Calculated properties

YScO3 (Imma), at 15 GPa
functional: r2SCAN meta-GGA
remark: without LO-TO splitting
highest optical phonon frequency at Γ: 785 cm-1